compound, space group, system, theory, remark, result
monoclinic Ga2N4ScY, No. 10, "neutral v_Y, 32-atom simulation cell", PBEsol+SOC, "doubtful: the moment doesn't fit the electron count, so bands are partly filled on this k-mesh", "net spin moment of the cell 2.559 μB; largest spin moment on one atom 0.226 μB; largest orbital moment on one atom, in size 0.000 μB"
tetragonal MnSb2Sr, No. 129, -, PBEsol+DMFT, not the ground state, largest lasting moment of a d shell in the paramagnet 3.478 μB; largest instantaneous moment of a d shell 3.620 μB
orthorhombic HfN3Zr5, No. 65, "neutral v_Zr (site 4 of 4), supercell size: 36 atoms, reference: pure elements", HSE06, doubtful: it includes the strain energy of another functional's geometry, defect formation energy 4.3 eV
MgSc2Pd4Sn, R-3m, "neutral Sn vacancy, 32-atom cell", r²SCAN, -, mean outward shift of the defect site's first shell of neighbours -0.025 Å; largest shift of a host atom 0.051 Å